Calculated properties

formula  space group  case  method  remark  result
polar orthorhombic (space group No. 29) ZrO2 co-substituted with Y (3.12% of cation sites) and Gd (3.12% of cation sites) plus compensating O-site vacancies (1.56% of O sites)  -  stress-free, one quasi-random Zr30YGdO63 cell, uniform polarization reversal with oxygen crossing the cation planes, through Pbcm  LDA  the same calculation in r2SCAN+rVV10 missed its lab check; real films switch at far lower fields  intrinsic coercive field from the path's steepest slope (forward) 15.8 MV/cm; intrinsic coercive field from the path's steepest slope (backward) 14.7 MV/cm
α-cristobalite SiO2(101) slab with single (Q3) silanols at a coverage of 4.9 nm⁻²  -  N atom (in C6H18N3Ta; bonded to 2 C and Ta; one of 3 alike) of the adsorbed product of the step O-Ta(NMe2)4* + H → O-Ta(NMe2)3* + HNMe2 (earlier: Ta(NMe2)5 binds at O-H and loses NMe2 as HNMe2), coverage 0.61 per nm²  r2SCAN on r2SCAN+rVV10 geometries  the product may have lower forms  Bader charge of N (ground state) -1.25 e; Bader charge of N (with the core hole, counting its charge) -1.19 e; adsorbate's gain of Bader electrons with the core hole (which overstates the charge transfer) 0.12; range of the initial-state N 1s shifts over the like atoms (highest less lowest) 0.25 eV
wurtzite aluminum nitride  -  S–Zr defect pair (S_N–Zr_Al), in its lowest form at each charge  HSE06  not checked against measurements  transition level above the valence band top at a hydrostatic volume change of -1.5% (0/-1) 5.552 eV; transition level above the valence band top at -2% biaxial strain in the (001) plane (0/-1) 5.593 eV; transition level above the valence band top at -1% strain under uniaxial stress along [100] in the most favourable orientation (0/-1) 5.540 eV; transition level above the valence band top at +1% strain under uniaxial stress along [100] in the most favourable orientation (0/-1) 5.502 eV
gaseous AsH2Me  -  name: methylarsine  binary-encounter-Bethe (BEB) theory on G0W0 levels//ωB97X-D3(BJ)  not checked against measurements  total electron-impact ionization cross section at 70 eV 8.25 Å²; total electron-impact ionization cross section at 100 eV 7.72 Å²; total electron-impact ionization cross section at 200 eV 5.78 Å²; total electron-impact ionization cross section at 500 eV 3.24 Å²; total electron-impact ionization cross section at 1000 eV 1.92 Å²
bare cubic TaN(100), distorted  -  surface Ta atom (bonded to 5 N, and to Si of the adsorbate; 0.6 Å below the adsorbate-free surface's top heavy atom) beside intact adsorbed Si2Cl6, coverage 0.65 per nm²  r2SCAN ΔSCF on r2SCAN+rVV10 geometries  its lab check passed, but had no case like this; the thin slab distorts; the surface is metastable, as it has a lower form; partly dissociated, with a bond stretched by over 18%; the slab is probably too thin, so it may be 0.4 eV off  core-level Ta 4f7/2 binding-energy shift (relative to the substrate's own line) -0.22 eV; initial-state part of the Ta 4f7/2 shift (relative to the substrate's own line) -0.39 eV; final-state (screening) part of the Ta 4f7/2 shift (relative to the substrate's own line) 0.17 eV
SiF2I_ads → SiF2_ads + I_ads on silicon-terminated Mo5Si3(110)  -  -  rev-vdW-DF2  -  Si-I distance in the transition state (breaking bond) 2.69 Å; magnitude of the transition state's imaginary frequency (rigid slab) 31 cm-1; net Bader charge on the adsorbate in the transition state -0.38 e; zero-point correction to the forward barrier -0.01 eV
Al vacancy near the interface of Al0.25Ga0.75N strained in-plane to the GaN(0001) lattice  -  6.1 Å into the Al0.25Ga0.75N from interface 2, the N face, (000-1), of GaN against Al0.25Ga0.75N, at a site bonded to 4 N  HISS  one site in one model; shallow levels aren't counted; the defect moves or rebonds away from this site; a broken-symmetry spin state  stable charge with the Fermi level at the VBM of GaN 4 e; stable charge with the Fermi level at the CBM of GaN -3 e
non-crystalline In–Ga–Zn oxide with [In]:[Ga]:[Zn] = 2:3:1  -  Ga atom (neighbours O at 1.77, 1.83, 1.86 and 1.88 Å; nearest metal Ga at 3.03 Å; 2.3 Å from the defect) at interstitial H (charge +1; as a hydroxyl; nearest metals Ga at 2.3 Å, Zn at 2.5 Å, In at 2.6 Å, Ga at 3.0 Å and In at 3.2 Å)  r²SCAN  not checked against measurements; a learned potential made the glass; without the cell's charged background, about 0.2 eV higher per unit of positive charge; with the core hole its sign may differ  initial-state Ga 1s binding-energy shift (relative to its element's mean in the defect-free film) 0.02 eV; initial-state Ga 1s binding-energy shift (relative to the same atom without the defect) 0.41 eV
pristine C54 TiSi2(001)  -  surface Si atom (bonded to Si and 4 Ti, and to Sn of the adsorbate; level with the adsorbate-free surface's top heavy atom; one of 2 alike) beside reacted SnCl4 (split into Cl2Sn (on Si and Ti) and 2 × Cl (on Ti)), coverage 0.64 per nm²  r2SCAN on r2SCAN+rVV10 geometries  the thin slab distorts; the surface is metastable, as it has a lower form; other products may be lower  Bader charge of Si (ground state) -0.58 e; Bader charge of Si (with the core hole, counting its charge) -1.06 e
niobium trialuminide (NbAl3)  I4/mmm, tetragonal  D022 structure, in shear on (001) along [110], other stresses relaxed  r²SCAN  -  shear modulus (at small strain) 116 GPa
the reaction HCHO* → CH2* + O* on Ir(111) precovered with 1.9 (EtCp) per nm²  -  1.61 nm² cell  optB88-vdW//rev-vdW-DF2  the same calculation in rev-vdW-DF2 missed its lab check on clean surfaces' barriers; the clean surface's cell may differ in width  energy of the transition state less that on the clean surface, both relative to the gas 0.04 eV
near-interfacial V_O in an amorphous ZrO2/SiO2 bilayer, both layers amorphous  -  0.3 Å into the amorphous ZrO2 from interface 1  r²SCAN  one site in one model; the glass itself may hold the carrier; the same calculation in HSE06 missed its lab check  transition level above valence band of amorphous ZrO2 (0/-1) 3.90 eV
the reactant complex of the gas-phase oxygen transfer IrCl(CO)2 + N2O → IrOCl(CO)2 + N2  -  singlet  ωB97M-V//ωB97X-D3(BJ)  not checked against measurements; strong spin-orbit coupling is left out  enthalpy at 298 K relative to the separated reactants -55.4 kJ/mol
hydroxylated (0001) surface of α-Al2O3 with a bridging OH density of 15.3 nm⁻²  -  O atom (bonded to C and Al; accepting an H bond from O; one of 3 alike) of intact adsorbed Al(OiPr)3, coverage 0.73 per nm²  r2SCAN ΔSCF on r2SCAN+rVV10 geometries  not checked against measurements  core-level O 1s binding-energy shift (relative to O bonded to C and Al in gaseous Al(OiPr)3) -1.35 eV; initial-state part of the O 1s shift (relative to O bonded to C and Al in gaseous Al(OiPr)3) -0.50 eV; final-state (screening) part of the O 1s shift (relative to O bonded to C and Al in gaseous Al(OiPr)3) -0.85 eV
β-Si3N4(0001) with surface densities of 6.0 nm⁻² for NH2 and 6.0 nm⁻² for NH  -  band of the antisymmetric Si-N stretch of N bonded to Hf and two Si (one mode per cell) at the reacting site after the step N-HfCl(NH2)2* + NH3 → N-Hf(NH2)3* + HCl (earlier: HfCl4 binds at N-H and loses Cl as HCl, then NH3 replaces the grafted group's Cl with NH2, releasing HCl (twice)), 1.5 nm² cell  rev-vdW-DF2  not checked against measurements; the product may have lower forms  infrared intensity (per cell, field normal to the surface) 64 km/mol
gaseous BBr3(OMe2)  -  name: tribromo(dimethyl ether)boron  binary-encounter-Bethe (BEB) theory on G0W0 levels//ωB97X-D3(BJ)  not checked against measurements  total electron-impact ionization cross section at 70 eV 22.8 Å²; total electron-impact ionization cross section at 100 eV 21.6 Å²; total electron-impact ionization cross section at 200 eV 16.5 Å²; total electron-impact ionization cross section at 500 eV 9.44 Å²; total electron-impact ionization cross section at 1000 eV 5.65 Å²
reaction RhO(EtCp)* → RhO* + (EtCp)* on Rh(100)  -  -  optB88-vdW//rev-vdW-DF2  this method puts whole depositions too far uphill; a bond is so stretched that an adsorbate may be little more than its pieces  reaction energy (each species adsorbed separately) -0.27 eV
reaction AlH(CH3)2* → Al(CH3)2* + H* on Al-terminated RuAl(100) precovered with 11.2 CO per nm²  -  1.07 nm² cell  harmonic transition-state theory on RPBE//rev-vdW-DF2  the layer rearranges into a higher form than its reference, and a lower one may exist; an adsorbed state may be short-lived; the surface itself rearranges  log10 of the backward rate constant in s⁻¹ (300 °C, per site at unit coverages) 1.4
P21/c monoclinic phase of Hf0.75Zr0.25O2 with Gd dopants at 6.25% of cation sites and charge-neutralizing O vacancies at 1.56% of sites  -  stress-free, one quasi-random Hf23Zr7Gd2O63 cell  r²SCAN  not checked against measurements  shortest edge of the pseudocubic cell 5.162 Å; middle edge of the pseudocubic cell 5.203 Å; longest edge of the pseudocubic cell 5.334 Å
Ta4N5  I4/m, tetragonal  Mg dissolved, rich limits set by the pure elements or spontaneous vacancies, ignoring other compounds  r²SCAN  not checked against measurements; this route is in doubt  equilibrium activation energy of diffusion as an interstitial, from its most stable site (Ta-rich) 4.48 eV; equilibrium activation energy of diffusion as an interstitial, from its most stable site (N-rich) 6.19 eV
hydrogenated amorphous carbon (a-C:H) with 36% H (modelled as C96H54)  -  reaction C=C + HBr → C(Br)-CH of one molecule with one C=C bond, at one 1.37 Å bond picked for a low product, with the attacked C bonded to 1 H and 2 C, and the double bond's other C to 3 C at angles of 108° and 127° to the bond  rev-vdW-DF2 on r2SCAN+rVV10 geometries  the same calculation in r2SCAN+rVV10 missed its lab check on reaction energies; the glass is a bond-switching model  reaction energy (from the free gas and the empty glass, negative if favourable) -1.71 eV
water-induced Ge–Ge bond scission in the GeH2(GeH3)-GeH3 cluster model of germanium in aqueous solution  -  no further explicit waters, etchant at 1 mol/L, direct path with no adduct  ωB97M-V/SMD//B3LYP-D4  this method missed its lab check; the change with temperature is unreliable; ωB97M-V's barriers for Ge and SiGe are far above those from measured etch rates  Gibbs energy barrier at 80 °C (largest rise from the reactants or any minimum reached first) 202.4 kJ/mol; log10 of the Eyring rate per bond in s⁻¹ (80 °C, in pure water) -17.1; Gibbs energy barrier at 160 °C (largest rise from the reactants or any minimum reached first) 208.9 kJ/mol; log10 of the Eyring rate per bond in s⁻¹ (160 °C, in pure water) -12.2
adsorbate-free rutile-type GeO2(110)  -  ordered monolayer of the phosphonic acid C12H27O3P (R-PO(OH)2 → RPO3H* + H*, R = dodecyl, H* on a surface anion)  r2SCAN+rVV10 on rev-vdW-DF2 geometries  not checked against measurements; sensitive to the slab's thickness; a small difference, which magnifies errors  reaction energy per added molecule (on going from 2.80 to 3.74 per nm², negative if favourable) -2.5 eV
non-crystalline In–Ga–Zn oxide with [In]:[Ga]:[Zn] = 1:2:1  -  O atom (bonded to 1 In, 1 Ga and 1 Zn; 2.73 Å from the defect) at an O vacancy holding one H (charge -1; as H on metal; the missing O was bonded to 1 In, 1 Ga and 1 Zn; nearest metals Ga at 1.8 Å, Zn at 2.1 Å, In at 2.6 Å, Zn at 3.0 Å and Ga at 3.2 Å)  HSE06 on r2SCAN geometries  such values missed their lab check; a learned potential made the glass; it may ionize in a larger cell; metals trap two of the electrons, and in HSE06 such forms are almost never as stable as charge +1  quadrupole coupling C_Q of ¹⁷O 5.07 MHz